When TiSnSr₂O₆ (P4/mmm) is calculated with rigid-ion Morse (force field), the volume per atom is 12.8 Å3/atom.

We ran r²SCAN on GaScZr₅Te₂ (Amm2) and found that its volume per atom is 21.8 Å3/atom.

When Sn₂GeSe₆ (C2/m) is calculated with PET-OMat-S+D3(BJ) (machine-learned potential), the volume per atom is 24.3 Å3/atom.

When a P_O center in AgCsO (I4/mmm) (1 out of 12) is calculated with MACE-MPA-0 (machine-learned potential), the substitution energy is 2.41 eV.

When NbTaN (P3m1) is calculated with GGA-PBEsol, the lattice constant a is 3.095 Å, the c-axis lattice parameter is 4.808 Å, the mass per unit volume is 11.98 g/cm3, the mean distance to the closest neighbouring atom is 2.152 Å and the minimum distance between any two atoms is 2.151 Å.

We ran GGA-PBE on a (101̄0) slab of zirconium nitride (around 8 angstroms thick, outermost zirconium swapped out for niobium) and found that its calculated band-gap energy is 0.00 eV.

Measurements on Si0.5Ge0.5 (alloy, amorphous) find an optical gap of 1.43 eV (film, hydrogenated a-Si,Ge:H, about 50 at.% Ge, magnetron sputtered, Tauc plot). When 2H-SiGe is calculated with HSE06@PBE, the calculated band-gap energy is 0.96 eV.

Experimentally, the (10-10) surface of ZnO (P63mc) has an electron affinity of 4.6 eV (single crystal, (10-10) face, sputtered and annealed, extrapolated to time zero after annealing, ARUPS). We ran HSE06@PBE on the (10-10) surface of wurtzite ZnO (P63mc) (8.4 Å film) and found that its electron affinity is 4.64 eV.

We ran PBE+rVV10L on Cu₃FeY₆ (P6̄) and found that its magnetization M is 0.04 μ_B/atom.

Experiment gives InN (P63mc) an electron affinity of 5.8 eV (approximate). We ran revPBE+D3(BJ) on the (110) surface of indium nitride (F4̄3m) (d_slab = 5.3 Å) and found that its electron affinity is 4.36 eV.

When a neutral V_Co center in CoIrTi₂ (P4/mmm) (calculated in a cell of 32 atoms) is calculated with GGA-PBE, the N(E) within ~0.4 eV of E_F is 0.853 states/eV per atom, the spin polarization near E_F is -0.23 %, the net spin magnetic moment per cell is 2.214 μ_B and the largest local magnetic moment (spin contribution) is 1.193 μ_B.

When Ag₂Li₂SO (Immm) is calculated with GGA-PBEsol, the directional harmonic mean hole mass ⟨1/m_h*⟩⁻¹ is 0.926 m_0.